Crystal; Space group; Method; Calculated spin-orbit-corrected G0W0 minimum direct gap [eV]; Calculated energy difference between the lowest direct and fundamental quasiparticle gaps (G₀W₀ including spin–orbit coupling) [eV]
TlSeH; Cmc2₁; G₀W₀@r2SCAN (with r2SCAN's spin-orbit coupling added); 2.67; 0.24
lithium bismuth sulfide LiBiS₂; P-3m1; G₀W₀@r2SCAN (with r2SCAN's spin-orbit coupling added); 1.40; 0.00